At the PBE0-D3(BJ)//ωB97X-D3(BJ) level, the gas-phase dissociative ionization e⁻ + SiF3(OMe) → SiF3⁺ + OCH3 + 2 e⁻ (remark: not checked against measurements) shows a thermochemical threshold energy at 0 K of 14.32 eV. At the transition-state theory on optB88-vdW//r2SCAN+rVV10 level, (ethylcyclopentadienyl)(pyrrolyl)ruthenium adsorbed on TiN(111), with a full layer of O in the places of the next N, and H on one O in three (0.93 nm² cell, gas at 10 Pa) (remark: not checked against measurements) shows a log10 of the equilibrium fractional coverage by the intact molecule, ignoring reactions (250 °C) of -1.1. At the hybrid DFT (HSE06) level, V_N near the Si3N4/GaN interface on the polar faces of GaN (6.0 Å into the GaN from interface 2, the N face, (000-1), of GaN against Si3N4, at a site bonded to 4 Ga) (remark: one site in one model) shows a net spin moment (charge state +2) of 1 μB, a shortest distance across the vacancy, Ga-Ga (charge state +2) of 3.52 Å and a largest Hirshfeld spin of one atom, on Ga (charge state +2) of 0.14 μB. According to DFT (r2SCAN), the O_N–V_Si pair in orthorhombic disilicon dinitride oxide (Cmc2_1) (charge -1) (remark: such values missed their lab check) has an initial-state O 1s binding-energy shift from the perfect crystal (one atom 1.6 Å from the defect's centre) of -1.55 eV, an initial-state N 1s binding-energy shift from the perfect crystal (one atom 1.8 Å from the defect's centre, the lower in value of 2 sorts there) of -1.11 eV, an initial-state N 1s binding-energy shift from the perfect crystal (one atom 1.8 Å from the defect's centre, the higher in value of 2 sorts there) of 0.38 eV, an initial-state O 1s binding-energy shift from the perfect crystal (one atom 2.5 Å from the defect's centre) of -0.42 eV, an initial-state N 1s binding-energy shift from the perfect crystal (one atom 2.7 Å from the defect's centre) of -1.87 eV and an initial-state O 1s binding-energy shift from the perfect crystal (one atom 2.8 Å from the defect's centre) of -1.14 eV. At the DFT (r2SCAN) level, a Ga atom (neighbours O at 1.84, 1.86, 2.01 and 2.13 Å; H at 1.65 Å; nearest metal Zn at 3.00 Å; 1.65 Å from the defect) at an O vacancy holding two H (charge +2; as one H on metal and a hydroxyl; the missing O was bonded to 2 In, 1 Ga and 1 Zn; nearest metals Ga at 1.7 Å, Zn at 2.2 Å, In at 2.3 Å, In at 2.3 Å and In at 3.7 Å) in a-InGaZnO4 obtained at a quenching rate of 270 K ps⁻¹ (remark: such values missed their lab check; a learned potential made the glass) shows a quadrupole coupling C_Q of ⁷¹Ga of -19.6 MHz and a field-gradient asymmetry η of 0.59. According to r2SCAN+rVV10//rev-vdW-DF2, an adlayer of chd on Ru/Si-terminated CsCl-type RuSi(110) (1.7 nm² cell, chd: 1,3-cyclohexadiene) (remark: not checked against measurements) has a mean adsorption energy per adsorbate (negative if bound) (0.6 per nm²) of -1.63 eV, a mean adsorption energy per adsorbate (negative if bound) (1.2 per nm²) of -1.56 eV, a mean adsorption energy per adsorbate (negative if bound) (1.8 per nm²) of -1.41 eV and a mean adsorption energy per adsorbate (negative if bound) (2.4 per nm²) of -1.24 eV. According to LAK + Boltzmann transport with a constant mean free path, hexagonal TaPbS2 (P6_3/mmc) (r2SCAN structure) (remark: the same calculation in r2SCAN missed its lab check; may not be converged; so anisotropic that a polycrystal's value can lie far from the mean) has an apparent carrier density from the size of the mean Hall coefficient at 295 K of 0.685 ×10²² cm⁻³ and a Hall mobility at 295 K per nm of mean free path of 4.23 cm²/(V s). According to PBE0-D3(BJ), the gas-phase reaction SiF3CH3 → CH3 + SiF3 has a reaction enthalpy at 298 K of 414.7 kJ/mol and a reaction entropy at 298 K and 1 bar of 163 J/(mol K). At the rev-vdW-DF2 level, Ru(0001) with one Ru atom 2.1 Å below the surface replaced by Ga (remark: this method missed its lab check on pure metals) shows a substitution energy (Ga taken from gaseous GaH3 minus 3/2 H2, Ru returned to solid Ru) of -1.57 eV and a segregation energy (from the like site 4.2 Å deep, negative if this site is favored) of -0.09 eV. At the HSE06 (partly with r2SCAN force constants) + T-matrix and Boltzmann transport level, F_i in corundum (aluminum(III) oxide) (charge -1, no free-carrier scattering, 1e20 defects/cm³, averaged over directions) (remark: the same calculation in r2SCAN missed its lab check on dopants that give free carriers; the defect's scattering is probably a little low) shows a lattice thermal conductivity at 300 K (free paths limited by boundaries to 20 nm) of 11.0 W/(m K), a lattice thermal conductivity at 300 K (free paths limited by boundaries to 100 nm) of 17.7 W/(m K) and a lattice thermal conductivity at 300 K (free paths limited by boundaries to 1000 nm) of 26.2 W/(m K). At the PBEsol on r2SCAN geometries level, substitutional Os solute on the Cu site at a coherent (111) twin boundary in cubic copper (Fm-3m) (remark: not checked against measurements) shows a segregation energy (on the site nearest the fault plane, negative if bound) of 0.032 eV and a segregation energy (on the lowest site near the fault, negative if bound) of -0.017 eV. At the ωB97M-V/SMD//B3LYP-D4 with no outer waters level, [Si(C2O4)2(OH)2]²⁻ dissolved in water (octahedral, singlet, ligand bound by 4 carboxyl O; ligand, in any protonation state: oxalate) shows a lowest Wiberg bond order from Si to the ligand's carboxyl O of 0.43, a highest Wiberg bond order from Si to the ligand's carboxyl O of 0.44 and a Wiberg bond order from Si to hydroxide of 0.64. At the RPBE//r2SCAN+rVV10 level, the reaction PH3(g) → PH2* + H* (dissociative adsorption) at the two atoms of one dimer (bare Ge and bare Ge) on clean Ge0.875Sn0.125(001)-2×1, strained to the lattice of Ge (−1.9%) (2.56 nm² cell) (remark: r2SCAN+rVV10 missed its lab check on barriers; one random arrangement of the alloy) shows an activation barrier (from the adsorbed state) of 0.90 eV, a transition-state energy (relative to the separated reactants) of 0.51 eV and a reverse barrier of 1.32 eV. At the r2SCAN+rVV10 level, the reaction O-H* + MoO2Cl2 → O-MoO2Cl* + HCl at a full inhibitor layer of butanethiol (bound by BuSH + OH* → C4H9S* + H2O; 4.1 per nm²), less one molecule per cell, on OH-terminated a-MoO3 (4.1 OH/nm²) as a model for molybdenum native oxide (1.46 nm² cell) (remark: one patch of a glass that a learned potential made) shows a reacting H-Cl distance at the transition state of 1.30 Å, a reacting Mo-O distance at the transition state of 2.14 Å, a reacting O-H distance at the transition state of 2.02 Å and a reacting Mo-Cl distance at the transition state of 3.03 Å. According to r2SCAN on PBEsol geometries, carbon atoms randomly occupying silicon lattice sites in cubic nickel disilicide (Fm-3m) (2.9 per 100 lattice sites, or 4% of the Si sites) has a rough share of the projected density of states at the Fermi level (on Ni) of 66 %, a rough share of the projected density of states at the Fermi level (on Si) of 32 % and a rough share of the projected density of states at the Fermi level (on C) of 3 %. At the harmonic transition-state theory on rev-vdW-DF2 level, SiO* → O* + Si* on Si-precovered Mo(110) (16.9 Si atoms/nm²) (1.12 nm² cell) (remark: this method missed its lab check on clean surfaces' barriers; the surface itself rearranges; the layer rearranges into a higher form than its reference, and a lower one may exist; the barrier may be too high, as the path starts above the reactants' lowest state) shows a log10 of the backward rate constant in s⁻¹ (300 °C, per site at unit coverages) of 6.0.